First-principles data

formula & symmetry & system & method & remark & result \\
\hline
Li$_{2}$CuNi$_{5}$ & I4/mmm, #139 & - & PBEsol+SOC & doubtful: it includes the strain energy of another functional's geometry & energy of mixing from LiCu3 and LiNi3 in the Pm-3m structure 11.30 meV/atom \\
Sr$_{2}$La$_{2}$NaLiS$_{2}$Se$_{4}$ & Amm2, #38 & - & PBEsol & - & hole mass (harmonic mean over directions) 0.801 m_e; shear modulus (Hill average) 18.26 GPa; Young's modulus (Hill average) 48.09 GPa; highest zone-centre vibration of the computed cell 414.4 cm⁻¹; Poisson's ratio (Hill average) 0.317; longitudinal speed of sound in a polycrystal 3.834 km/s \\
Ba$_{2}$LaO$_{6}$Ru & No. 148 & +1.5% biaxial strain parallel to (0001) & HSE06 & not the ground state & lattice constant a 6.152 Å; lattice constant c 14.41 Å; density 6.439 g/cm³; mean distance to the nearest neighbour 2.167 Å; shortest distance from Ba to its first shell of neighbours 2.806 Å; longest distance from Ba to its first shell of neighbours 3.115 Å \\
LiTaF$_{6}$ & Fm-3m, #225 & - & PBEsol & - & lowest optical phonon at the zone centre (negative if imaginary) -30.24 cm⁻¹ \\
RbNa$_{2}$P & R-3m, #166 & - & HSE06 & - & calculated smallest direct gap 0.733 eV \\
ordered Sn$_{0.5}$Ge$_{0.5}$TiO$_{3}$ & #6 & - & r2SCAN+rVV10 & - & volume 13.8 Å³ per atom \\
ordered HgSe$_{0.8}$Te$_{0.2}$ & R3m, #160 & - & PET-OMat-S (machine-learned potential) & without LO-TO splitting & top optical phonon 160 cm⁻¹ \\
MgAg$_{2}$SnS$_{4}$ & P-42m, #111 & - & HSE06 & - & calculated smallest direct gap 1.631 eV \\
Hf$_{2}$AsTe$_{2}$ & C2/m, #12 & - & rVV10 & - & density of states within about 0.4 eV of the Fermi level 0.343 states/eV per atom; highest zone-centre vibration of the computed cell 218.4 cm⁻¹ \\
CaRuPdIn & F-43m & - & HISS+SOC & - & lowest optical phonon at the zone centre (negative if imaginary) 135.2 cm⁻¹ \\
BaPbF$_{2}$Br$_{2}$ & P4mm, #99 & - & LDA & doubtful: it includes the strain energy of another functional's geometry & energy of formation -2.64 eV per atom \\
La$_{3}$Zn$_{2}$Ga & P4/mmm, #123 & - & HSEsol & - & density of states within about 0.2 eV of the Fermi level 0.883 states/eV per atom \\
GeBiTe$_{2}$Se & C2, #5 & (001) biaxial strain, ε = +1% & r2SCAN+D3(BJ) & - & energy relative to the unstrained cell 1.473 meV/atom; mean in-plane stress, positive in tension 0.726 GPa \\
Ni$_{4}$Mn$_{3}$Cu & Fmm2, #42 & - & r2SCAN & - & density of states within about 0.4 eV of the Fermi level 0.566 states/eV per atom; spin polarisation near the Fermi level -41.00 %; highest zone-centre vibration of the computed cell 329.8 cm⁻¹; largest spin moment on one atom 3.754 μB \\
La3YO & Pm-3m & at 2 GPa & MACE-MPA-0 (machine-learned potential) & - & volume 27.0 Å³ per atom \\
LiCu$_{2}$BiS$_{4}$ & I-42m, #121 & (001) biaxial strain, ε = +1.5% & PBEsol & - & volume 20.6 Å³ per atom \\
BaSr$_{3}$Co$_{2}$Pd$_{2}$N$_{2}$ & Fmmm, #69 & +1% biaxial strain parallel to (010), zero out-of-plane strain & r2SCAN & - & lowest optical phonon at the zone centre (negative if imaginary) -33.33 cm⁻¹ \\
ordered CaS$_{0.5}$Se$_{0.5}$ & P-4m2, #115 & - & mBEEF & - & volume 34.1 Å³ per atom \\
Mg2SnPbPAs3 & P1 & - & PBEsol & - & volume 27.5 Å³ per atom \\
Cd4SSe2Te & Amm2 & - & Stillinger-Weber (force field) & - & volume 28.4 Å³ per atom \\
ScNi2B2 & C2/c & - & PBEsol & - & resistivity at 300 K 83.1 μΩ cm \\
LaBiCu$_{2}$O$_{2}$Te$_{2}$ & P4mm, #99 & - & HSE06 & - & volume 20.0 Å³ per atom \\
FrLi3S2 & P-3m1 & - & PBEsol & - & lowest optical phonon at the zone centre (negative if imaginary) -65.01 cm⁻¹; mean electronic relative permittivity 3.105; long-wavelength refractive index (mean over directions) 1.762; birefringence (extraordinary less ordinary index) -0.066 \\
BaPt$_{2}$Zn$_{2}$ & I4/mmm, #139 & 3 GPa & vdW-DF3-opt2 & - & volume 20.2 Å³ per atom \\